Simulation summary

DFT (r2SCAN) run on Ta6CoRu5 (space group C2/m) finished: resistivity times mean free path along worst axis = 30.8 ×10⁻¹⁶ Ω m²
DFT (r2SCAN) run on YSc2Sn (space group P4/mmm) finished: resistivity times mean free path along worst axis = 23.0 ×10⁻¹⁶ Ω m², spin polarisation of current = 20 %
DFT (r2SCAN) run on Ti5Ir4In (space group P4/mmm) finished: resistivity times mean free path along worst axis = 30.8 ×10⁻¹⁶ Ω m², spin polarisation of current = -2 %
DFT (r2SCAN) run on Pd9AgZn2 (space group P4/mmm) finished: resistivity times mean free path along worst axis = 10.3 ×10⁻¹⁶ Ω m²
DFT (r2SCAN) run on MgAg4Zn8 (space group Pmm2) finished: resistivity times mean free path along worst axis = 15.4 ×10⁻¹⁶ Ω m²
DFT (r2SCAN) run on Y2PdGa6 (space group P-3m1) finished: resistivity times mean free path along worst axis = 18.5 ×10⁻¹⁶ Ω m²
DFT (r2SCAN) run on Ta3Pt5 (space group P4/mmm) finished: resistivity times mean free path along worst axis = 22.3 ×10⁻¹⁶ Ω m²
DFT (r2SCAN) run on LaRuIn (space group C2/m) finished: resistivity times mean free path along worst axis = 28.5 ×10⁻¹⁶ Ω m²
DFT (r2SCAN) run on Nb2V5W2 (space group P-1) finished: resistivity times mean free path along worst axis = 13.5 ×10⁻¹⁶ Ω m²
r2SCAN+rVV10 run on Ba3La3ScTe8 (space group R-3m) finished: resistivity times mean free path along worst axis = 41.0 ×10⁻¹⁶ Ω m²
DFT (r2SCAN) run on Ba3In2Al (space group P2_1/c) finished: resistivity times mean free path along worst axis = 86.2 ×10⁻¹⁶ Ω m²
DFT (r2SCAN) run on Ca3Pd3Sn8 (space group C2/m) finished: resistivity times mean free path along worst axis = 32.8 ×10⁻¹⁶ Ω m²
DFT (r2SCAN) run on CaY2In9 (space group P4/mmm) finished: resistivity times mean free path along worst axis = 13.1 ×10⁻¹⁶ Ω m²
DFT (r2SCAN) run on Eu3TiO6 (space group Cmc2_1) finished: resistivity times mean free path along worst axis = 387 ×10⁻¹⁶ Ω m², spin polarisation of current = 100 %
DFT (r2SCAN) run on Ca3AuAl3Si2 (space group P-62m) finished: resistivity times mean free path along worst axis = 112 ×10⁻¹⁶ Ω m²
DFT (r2SCAN) run on Y2NiZn5 (space group Cmcm) finished: resistivity times mean free path along worst axis = 33.4 ×10⁻¹⁶ Ω m²
r2SCAN+rVV10 run on BaCaRh2Si2 (space group P4mm) finished: resistivity times mean free path along worst axis = 27.2 ×10⁻¹⁶ Ω m², spin polarisation of current = -13 %
DFT (r2SCAN) run on Sr2Pt4AuSi3 (space group P-4m2) finished: resistivity times mean free path along worst axis = 35.9 ×10⁻¹⁶ Ω m²
DFT (r2SCAN) run on Y2MgRh2 (space group C2/c) finished: resistivity times mean free path along worst axis = 25.6 ×10⁻¹⁶ Ω m²
DFT (r2SCAN) run on CoPdGa2 (space group P4/mmm) finished: resistivity times mean free path along worst axis = 14.1 ×10⁻¹⁶ Ω m², spin polarisation of current = 48 %
DFT (r2SCAN) run on ZrNi6Ga (space group P4/mmm) finished: resistivity times mean free path along worst axis = 21.1 ×10⁻¹⁶ Ω m², spin polarisation of current = 5 %
DFT (r2SCAN) run on Ag5Au7 (space group C2/m) finished: resistivity times mean free path along worst axis = 12.1 ×10⁻¹⁶ Ω m²
DFT (r2SCAN) run on Mg2NiIr3Si4 (space group P-4m2) finished: resistivity times mean free path along worst axis = 32.9 ×10⁻¹⁶ Ω m²
DFT (r2SCAN) run on Hf2Ga2Al (space group C2/m) finished: resistivity times mean free path along worst axis = 30.0 ×10⁻¹⁶ Ω m²
DFT (r2SCAN) run on Zr4PtN2 (space group Cmcm) finished: resistivity times mean free path along worst axis = 29.1 ×10⁻¹⁶ Ω m²
DFT (r2SCAN) run on Mg9Ni4In11 (space group Cmmm) finished: resistivity times mean free path along worst axis = 21.0 ×10⁻¹⁶ Ω m²
DFT (r2SCAN) run on NbNi2Ir (space group P4/mmm) finished: resistivity times mean free path along worst axis = 28.1 ×10⁻¹⁶ Ω m²
DFT (r2SCAN) run on Sr2MnPd4Ge3 (space group P-4m2) finished: resistivity times mean free path along worst axis = 62.7 ×10⁻¹⁶ Ω m²
DFT (r2SCAN) run on TaVRh2 (space group P4/mmm) finished: resistivity times mean free path along worst axis = 23.7 ×10⁻¹⁶ Ω m²
DFT (r2SCAN) run on La3AlGe3 (space group Imm2) finished: resistivity times mean free path along worst axis = 55.9 ×10⁻¹⁶ Ω m², spin polarisation of current = 17 %
r2SCAN+rVV10 run on La3SbP (space group Pnma) finished: resistivity times mean free path along worst axis = 101 ×10⁻¹⁶ Ω m², spin polarisation of current = 17 %
DFT (r2SCAN) run on Y2Ir3Cu (space group R-3m) finished: resistivity times mean free path along worst axis = 12.9 ×10⁻¹⁶ Ω m²